Rb$_{2}$YBiO$_{4}$ (space group P2/m); r²SCAN; mean electron mass: 0.80 m_e